{"formula": "MgFeRh14", "sg": "P4/mmm", "xc": "DFT-r2SCAN", "mean atoms-in-molecules (AIM) basin volume for Mg [Å³]": 4.8, "mean atoms-in-molecules (AIM) basin volume for Fe [Å³]": 10.2, "mean atoms-in-molecules (AIM) basin volume for Rh [Å³]": 14.7}
{"formula": "Ba₄InSn", "sg": "C2/c, No. 15", "xc": "DFT-r2SCAN", "Ba–In nearest-neighbor distance [Å]": 3.60, "Ba–Sn nearest-neighbor distance [Å]": 3.66}
{"formula": "Sc₂Y", "sg": "R-3m, No. 166", "xc": "DFT-r2SCAN", "calculated energy band gap [eV]": 0.00}
{"formula": "Cu₂Na₂Se₄Zr", "sg": "C2/m, No. 12", "xc": "DFT-r2SCAN", "L*": 64, "a*": 2, "b* (CIELAB color)": 9, "CIELAB chroma C*": 9}